DFT results

According to r2SCAN+rVV10, an adatom of Fe on free-standing monolayer 2H-MoSe2 (remark: not checked against measurements) has a formation energy when neutral (from bcc Fe) of 3.21 eV.
At the rev-vdW-DF2 level, substitutional Co on the W site with an adjacent H adatom in freestanding single-layer 2H-WSe<sub>2</sub> (remark: a lower bound, as the guest's own compounds aren't counted; not checked against measurements) shows a formation energy when neutral (W-rich, with Co from hcp Co and H from H2 gas) of 2.91 eV and a formation energy when neutral (Se-rich, with Co from hcp Co and H from H2 gas) of 1.43 eV.
According to rev-vdW-DF2, NO incorporated substitutionally on the selenium sublattice of a free-standing InSe monolayer (remark: not checked against measurements) has a formation energy when neutral (from N2 gas, O2 gas and solid Se) of 1.02 eV.
According to r2SCAN+rVV10, Mo-site Ca in free-standing 2H-MoS<sub>2</sub> single layer (remark: not checked against measurements) has a formation energy when neutral (from fcc Ca and bcc Mo) of 2.97 eV.
At the rev-vdW-DF2 level, substitutional Zr on the Mo site with an adjacent H adatom in freestanding single-layer 2H-MoTe<sub>2</sub> (remark: the same atoms are lower as another defect; not checked against measurements) shows a formation energy when neutral (from hcp Zr, H2 gas and bcc Mo) of -0.46 eV.
At the hybrid DFT (HSE06) level, Si_Se defect in a free-standing 1T-HfSe<sub>2</sub> monolayer (remark: not checked against measurements) shows a formation energy when neutral (from diamond-structure Si and solid Se) of 4.69 eV.
At the hybrid DFT (HSE06) level, substitutional point defect Ru_N in an unsupported h-BN monolayer (remark: depends on the cell's size; a hybrid suits the metal reservoir poorly; a lower bound, as the guest's own compounds aren't counted; not checked against measurements) shows a formation energy when neutral (B-rich, with Ru from hcp Ru) of 5.03 eV and a formation energy when neutral (N-rich, with Ru from hcp Ru) of 7.70 eV.
At the hybrid DFT (HSE06) level, Pt_S defect in a free-standing 1T-HfS<sub>2</sub> monolayer (remark: a hybrid suits the metal reservoir poorly; not checked against measurements) shows a formation energy when neutral (from fcc Pt and α-S) of 2.23 eV.
At the r2SCAN+rVV10 level, Sb on Se's site in free-standing monolayer PdSe2 (pentagonal) (remark: a lower bound, as the guest's own compounds aren't counted; not checked against measurements) shows a formation energy when neutral (Se-rich, with Sb from solid Sb) of 0.85 eV and a formation energy when neutral (Pd-rich, with Sb from solid Sb) of 0.59 eV.
At the r2SCAN+rVV10 level, S-for-Te substitution in a freestanding monolayer of GaTe (remark: not checked against measurements) shows a formation energy when neutral (from α-S and solid Te) of -0.55 eV.
According to hybrid DFT (HSE06), an adatom of Ga on free-standing monolayer 2H-WS2 (remark: depends on the cell's size; not checked against measurements) has a formation energy when neutral (from solid Ga) of 1.97 eV.
According to r2SCAN+rVV10, a single-atom Al adsorbate on the Se face of unsupported Janus 2H WSSe monolayer (remark: not checked against measurements) has a formation energy when neutral (from fcc Al) of 2.81 eV.
According to r2SCAN+rVV10, Fe_Pt defect in a free-standing 1T-PtS<sub>2</sub> monolayer (remark: a lower bound, as the guest's own compounds aren't counted; not checked against measurements) has a formation energy when neutral (Pt-rich, with Fe from bcc Fe) of 0.53 eV and a formation energy when neutral (S-rich, with Fe from bcc Fe) of -0.57 eV.
At the r2SCAN+rVV10 level, Ni/arsenene (adatom on a free-standing β-phase monolayer) (remark: not checked against measurements) shows a formation energy when neutral (from fcc Ni) of 1.41 eV.
At the r2SCAN+rVV10 level, a vacancy of Sn beside an adatom of H in free-standing monolayer 1T-SnS2 (remark: not checked against measurements) shows a formation energy when neutral (from H2 gas and α-Sn) of 3.88 eV.
At the r2SCAN+rVV10 level, F on S's site in free-standing monolayer PdS2 (pentagonal) (remark: not checked against measurements) shows a formation energy when neutral (from F2 gas and α-S) of -0.75 eV.
At the rev-vdW-DF2 level, Si on Se's site in free-standing monolayer 1T-ZrSe2 (remark: depends on the cell's size; a carrier spreads over the cell; not checked against measurements) shows a formation energy when neutral (from diamond-structure Si and solid Se) of 3.56 eV.